According to PBE, NaPd3 (I4/mmm) ((001)-plane biaxial strain: +1%) has a density of states within about 0.2 eV of the Fermi level of 1.191 states/eV per atom and a mean Fermi velocity of 2.028 10⁵ m/s.

According to LDA, copper iron selenide (P3m1) ((0001)-plane biaxial strain: -1.5%) has a density of states within about 0.2 eV of the Fermi level of 1.120 states/eV per atom, a mean Fermi velocity of 2.050 10⁵ m/s, a spin polarisation near the Fermi level of -37.13 % and a largest spin moment on one atom of 2.911 μB.

At the r2SCAN+rVV10 level, ZrSeTe (P3m1) shows a density of states within about 0.2 eV of the Fermi level of 0.187 states/eV per atom and a mean Fermi velocity of 4.027 10⁵ m/s.

According to PBE, dihafnium nitride (P42/mnm) ((001)-plane biaxial strain: +1%) has a density of states within about 0.2 eV of the Fermi level of 0.410 states/eV per atom.

According to SCAN, WSnC2 (P3m1) has a density of states within about 0.2 eV of the Fermi level of 0.238 states/eV per atom and a mean Fermi velocity of 5.541 10⁵ m/s.

According to PBE, TiWRh2 (P4/mmm) ((001)-plane biaxial strain: +1.6%) has a density of states within about 0.2 eV of the Fermi level of 0.916 states/eV per atom, a mean Fermi velocity of 3.564 10⁵ m/s, an energy relative to the unstrained cell of 8.857 meV/atom and a mean in-plane stress, positive in tension of 5.738 GPa.

At the r2SCAN level, CsCl-type TmCd shows a density of states within about 0.2 eV of the Fermi level of 3.918 states/eV per atom, a mean Fermi velocity of 1.067 10⁵ m/s, a spin polarisation near the Fermi level of -86.60 % and a largest spin moment on one atom of 1.472 μB.

At the LDA level, TaMoCo4Ni2 (Amm2) ((010)-plane biaxial strain: +1.6%) shows a density of states within about 0.2 eV of the Fermi level of 0.909 states/eV per atom, a spin polarisation near the Fermi level of -20.50 %, a largest spin moment on one atom of 0.150 μB, an energy relative to the unstrained cell of 9.087 meV/atom and a mean in-plane stress, positive in tension of 8.160 GPa.

At the PBE level, NbVC (P3m1) shows a density of states within about 0.2 eV of the Fermi level of 0.574 states/eV per atom and a mean Fermi velocity of 2.359 10⁵ m/s.

According to PBE, Ta2Nb3N5 (R-3m) has a density of states within about 0.2 eV of the Fermi level of 0.459 states/eV per atom.

According to PBEsol, Ru2GaBi (P21) has a density of states within about 0.2 eV of the Fermi level of 0.787 states/eV per atom.

According to revPBE, PdSi (P213) has a density of states within about 0.2 eV of the Fermi level of 0.317 states/eV per atom.

According to PBEsol, ZrSi3C2Ge2 (Pm) has a density of states within about 0.2 eV of the Fermi level of 0.173 states/eV per atom.

At the rev-vdW-DF2 level, TiPtSe4 (P-3m1) (+2% biaxial strain in the (0001) plane) shows a density of states within about 0.2 eV of the Fermi level of 0.328 states/eV per atom, an energy relative to the unstrained cell of 7.479 meV/atom and a mean in-plane stress, positive in tension of 2.775 GPa.

According to PBEsol, NbNiAl2 (I-4m2) has a density of states within about 0.2 eV of the Fermi level of 0.857 states/eV per atom and a mean Fermi velocity of 2.981 10⁵ m/s.

According to WC, MnNiSeTe (P3m1) has a density of states within about 0.2 eV of the Fermi level of 0.457 states/eV per atom, a mean Fermi velocity of 3.900 10⁵ m/s, a spin polarisation near the Fermi level of 38.48 % and a largest spin moment on one atom of 3.908 μB.

At the GFN1-xTB (tight binding) level, Si2CGe (P3m1) ((0001)-plane biaxial strain: +1%) shows a density of states within about 0.2 eV of the Fermi level of 0.158 states/eV per atom, a mean Fermi velocity of 2.780 10⁵ m/s, an energy relative to the unstrained cell of 1.996 meV/atom and a mean in-plane stress, positive in tension of 1.802 GPa.

At the PBEsol level, Zr2Ta3C5 (R-3m) shows a density of states within about 0.2 eV of the Fermi level of 0.275 states/eV per atom.

At the PBE+D3(BJ) level, silicon carbide (P-6m2) shows a density of states within about 0.2 eV of the Fermi level of 0.286 states/eV per atom, a mean Fermi velocity of 10.79 10⁵ m/s and an energy relative to the wurtzite structure of 1258 meV/atom.

At the GFN1-xTB (tight binding) level, NbWS2Se2 (P-6m2) (-1% biaxial strain in the (0001) plane) shows a density of states within about 0.2 eV of the Fermi level of 0.849 states/eV per atom, an energy relative to the unstrained cell of 1.861 meV/atom and a mean in-plane stress, positive in tension of -1.796 GPa.

According to PBE+D3(BJ), Sr2N (R-3m) (on the lattice of Ca2N) has a density of states within about 0.2 eV of the Fermi level of 0.388 states/eV per atom and a mean Fermi velocity of 3.909 10⁵ m/s.

At the PBEsol level, Ti2Mo2CN3 (Imm2) shows a density of states within about 0.2 eV of the Fermi level of 0.358 states/eV per atom.

At the LDA level, PdNi3Sn4 (Pm) (under biaxial strain of +3% in the (100) plane, other dimensions fixed) shows a density of states within about 0.2 eV of the Fermi level of 0.316 states/eV per atom and a mean in-plane stress, positive in tension of 6.566 GPa.

At the PBE level, MoReTe4 (P-6m2) shows a density of states within about 0.2 eV of the Fermi level of 0.520 states/eV per atom, a spin polarisation near the Fermi level of 35.45 % and a largest spin moment on one atom of 0.620 μB.